Y2C3N6 (C2/m) | PET-OMAD-S (machine-learned potential) | Hill shear modulus: 44.73 GPa | modulus of elasticity (Hill average): 117.5 GPa | Voigt-Reuss-Hill Poisson ratio ν_VRH: 0.313
Ba2NiF6 (P-3m1) | PET-OMat-S (machine-learned potential) | Hill shear modulus: 30.84 GPa | modulus of elasticity (Hill average): 80.64 GPa | elastic constant C11: 112.7 GPa | elastic constant C12: 45.14 GPa | elastic constant C13: 50.78 GPa | elastic constant C33: 108.7 GPa
Lu3Sc3Ru4Al2 (I4/mmm) | PET-OMAD-S (machine-learned potential) | Hill shear modulus: 56.69 GPa | modulus of elasticity (Hill average): 144.7 GPa | highest Γ-point phonon frequency of the simulation cell: 273.2 cm-1 | energy relative to the composition-weighted average of Sc3Ru2Al and Lu3Ru2Al in their P4/mmm forms: 20.49 meV per atom | Voigt-Reuss-Hill Poisson ratio ν_VRH: 0.276 | polycrystalline longitudinal sound velocity: 4.611 km s⁻¹
Ni4Cu5 (I4/mmm) | PET-OMat-S (machine-learned potential) | Hill shear modulus: 69.65 GPa | modulus of elasticity (Hill average): 184.0 GPa | elastic constant C11: 290.1 GPa | elastic constant C12: 80.41 GPa | elastic constant C13: 144.0 GPa | elastic constant C33: 224.4 GPa
Ba4O3 (P-43m) | MACE-MPA-0 (machine-learned potential) | Hill shear modulus: 9.23 GPa | modulus of elasticity (Hill average): 24.40 GPa | elastic constant C11: 30.66 GPa | elastic constant C12: 18.86 GPa | elastic constant C44: 12.47 GPa | Voigt-Reuss-Hill Poisson ratio ν_VRH: 0.322
U3Ru2RhSn3 (P-6) | PET-OMat-S (machine-learned potential) | Hill shear modulus: 35.04 GPa | modulus of elasticity (Hill average): 96.17 GPa | highest Γ-point phonon frequency of the simulation cell: 224.2 cm-1 | energy relative to the composition-weighted average of URuSn and URhSn in their P31m forms: 2.538 meV per atom | Voigt-Reuss-Hill Poisson ratio ν_VRH: 0.372 | polycrystalline longitudinal sound velocity: 3.768 km s⁻¹
Fe2Co5Ni2Pd3 (C2/m) | PET-OMat-S (machine-learned potential) | Hill shear modulus: 72.01 GPa | modulus of elasticity (Hill average): 188.3 GPa | highest Γ-point phonon frequency of the simulation cell: 250.4 cm-1 | energy relative to the composition-weighted average of Fe2Co5Ni5 and Fe2Co5Pd5 in their C2/m forms: 7.897 meV per atom | Voigt-Reuss-Hill Poisson ratio ν_VRH: 0.307 | polycrystalline longitudinal sound velocity: 5.218 km s⁻¹
Sc3RhGaAl2Sn2 (Amm2) | PET-OMat-S (machine-learned potential) | Hill shear modulus: 45.13 GPa | modulus of elasticity (Hill average): 114.7 GPa | Voigt-Reuss-Hill Poisson ratio ν_VRH: 0.270 | polycrystalline longitudinal sound velocity: 5.075 km s⁻¹ | vt (polycrystal): 2.848 km s⁻¹ | Debye temperature from elastic constants: 348.4 K